Computed values

r²SCAN+rVV10 shifted to the HSE06 gap run on B2S3 in P21/c, No. 14 finished: long-wavelength refractive index = 2.19, ion-clamped dielectric constant = 4.78, real part of the complex refractive index at 589 nm = 2.31, long-wavelength birefringence = 0.612, refractive-index anisotropy at 589 nm = 0.737, Vd = 12
r²SCAN+U shifted to the HSE06 gap run on MgFe3P4O14 in P21/c, No. 14 finished: long-wavelength refractive index = 1.73, ion-clamped dielectric constant = 2.99, real part of the complex refractive index at 589 nm = 1.75, long-wavelength birefringence = 0.008, refractive-index anisotropy at 589 nm = 0.009, Vd = 57
r²SCAN shifted to the HSE06 gap run on Yb2SiS4 in P21/m, No. 11 finished: long-wavelength refractive index = 2.43, ion-clamped dielectric constant = 5.90, real part of the complex refractive index at 589 nm = 2.95, long-wavelength birefringence = 0.214, refractive-index anisotropy at 589 nm = 0.697, direct optical absorption onset E_onset at 1 μm⁻¹ = 2.03 eV
r²SCAN+rVV10 shifted to the HSE06 gap run on C15H16O5 in P-1, No. 2 finished: long-wavelength refractive index = 1.73, ion-clamped dielectric constant = 2.99, real part of the complex refractive index at 589 nm = 1.78, long-wavelength birefringence = 0.279, refractive-index anisotropy at 589 nm = 0.351, Vd = 15
r²SCAN shifted to the HSE06 gap run on TaKO3 in Pm-3m, No. 221 finished: long-wavelength refractive index = 2.11, ion-clamped dielectric constant = 4.45, real part of the complex refractive index at 589 nm = 2.18, Vd = 22, direct optical absorption onset E_onset at 1 μm⁻¹ = 4.24 eV, calculated absorption onset relative to the band gap = 0.66 eV [expt.: refractive index 2.2 (at 632.8 nm), electronic permittivity 4.592]
r²SCAN shifted to the HSE06 gap run on Y5Lu11O24 in P1, No. 1 finished: long-wavelength refractive index = 1.91, ion-clamped dielectric constant = 3.67, real part of the complex refractive index at 589 nm = 1.94, long-wavelength birefringence = 0.001, refractive-index anisotropy at 589 nm = 0.002, Vd = 47
r²SCAN shifted to the HSE06 gap run on AgNa4F5 in Immm, No. 71 finished: long-wavelength refractive index = 1.44, ion-clamped dielectric constant = 2.09, real part of the complex refractive index at 589 nm = 1.46, long-wavelength birefringence = 0.021, refractive-index anisotropy at 589 nm = 0.026, Vd = 55
r²SCAN shifted to the HSE06 gap run on CdPdF6 in R-3 finished: long-wavelength refractive index = 1.76, ion-clamped dielectric constant = 3.11, real part of the complex refractive index at 589 nm = 1.81, long-wavelength birefringence = 0.027, refractive-index anisotropy at 589 nm = 0.031, Vd = 23